According to PET-MAD-S 1.6 (machine-learned potential), Hf substituting for V in NiV2Se6 (C2/m) (1 in 6) (remark: doubtful: it includes the strain energy of another functional's geometry) has an energy of substitution of -1.5 eV.
According to PBEsol, a sodium-for-strontium substitution (Na_Sr) in tetragonal CuO₂Sr (1 out of 8) has an electronic DOS in a window of about ±0.4 eV centered on the Fermi energy of 0.343 states/eV per atom.
According to PBEsol, a (001) film of Ti2Co (about 10 Å thick ({100} on the underlying cubic axes), with V for the outermost Ti) (remark: doubtful) has a magnetic moment per atom of 0.8 μB per atom.
According to HSE06, ordered InAs₀.₂Sb₀.₈ (100) (I4̄, #82) (5.1 Å thick) has a calculated VBM–CBM gap of 0.6 eV.
According to HSE06, Ag₉Cu (110) (Pmmm, #47) (6.9 Å thick) (remark: doubtful: it includes the strain energy of another functional's geometry) has a surface energy per unit area of 0.8 J/m2.
At the r²SCAN level, a lithium-for-hafnium substitution (Li_Hf) in B1 hafnium nitride (25% Li-doped) shows an a-axis lattice constant of 4.441 Å, a mean distance between the dopant and its 6 nearest neighbours of 2.220 Å and a volumetric strain based on volume per atom of -4.634 %.
According to r²SCAN, ordered MgTe₀.₇₅S₀.₂₅ (Amm2, #38) has a formation energy per atom of -1.1 eV atom⁻¹.
According to PET-OMAD-S (machine-learned potential), a neutral Se-on-S antisite (site 7 of 7) in TaSn3S7Se (P3m1) (36-atom cell, from the pure elements) (remark: doubtful: it includes the strain energy of another functional's geometry) has a formation enthalpy of 0.2 eV.
At the r²SCAN level, a neutral vacant gallium site (Va_Ga) in a sheet of ordered In₀.₅Ga₀.₅Te (calculated in a cell of 36 atoms) (remark: doubtful) shows an E_vac − E_F of 5.5 eV.
According to LDA, Hf₃Si (100) (I4/mmm, #139) (4.1 Å thick) (remark: doubtful: it includes the strain energy of another functional's geometry) has a surface energy per unit area of 2.0 J/m2.
At the optB88-vdW level, C₅Nb₄V (C2/m, #12) shows an electronic DOS in a window of about ±0.4 eV centered on the Fermi energy of 0.427 states/eV per atom.
At the r2SCAN+rVV10 level, a 2D slab of GeO₃Sn (P2₁/c, #14) (1L nanosheet) shows a mean nearest-neighbour (NN) spacing of 1.833 Å, a distance between the outermost atomic planes of 5.696 Å, an a-axis lattice constant of 5.793 Å and a unit cell dimension b of 9.258 Å.
According to PBEsol, a cobalt-for-rhodium substitution (Co_Rh) in In₃Mg₃PdRh₂ (P6̄2m, #189) (1 out of 6) has an electronic DOS in a window of about ±0.4 eV centered on the Fermi energy of 0.487 states/eV per atom, a spin polarization near the Fermi level of -2.44 %, a total spin moment m_s of the cell of 0.296 μ_B and a maximum spin magnetic moment on a single atom of 0.333 μ_B.
At the WC level, a phosphorus-for-carbon substitution (P_C) (next to 3 Mo and 3 Nb) in AlC₃Mo₂Nb₂ (P6₃/mmc, #194) (16.7% P-doped) shows an electronic DOS in a window of about ±0.4 eV centered on the Fermi energy of 0.545 states/eV per atom.
According to HSE06, V substituting for Ti in Nb3TiC2Ge2 (P3m1) (1 in 4) has an energy of substitution of 0.8 eV.
At the HSE06 level, a neutral vacant zinc site (Va_Zn) (site 4 of 4) in Sc₃YZn₈ (P3m1, #156) (calculated in a cell of 36 atoms) shows an electronic DOS in a window of about ±0.4 eV centered on the Fermi energy of 0.552 states/eV per atom.